DFT results

Formula & Symmetry & System & Method & Remark & Isotope shift of the harmonic wavenumber (³⁰Si in place of ²⁸Si at the defect's Si) [cm-1] \\
\hline
wurtzite GaN & P6₃mc & Va_Ga-Si_Ga complex, charge -1, C1 symmetry, local vibrational mode: the 5th highest of 6 found about its light atoms, in a phonon gap & r²SCAN & its lab check passed, but had no case like this; the defect has a further local mode, which wasn't calculated & -5.8 \\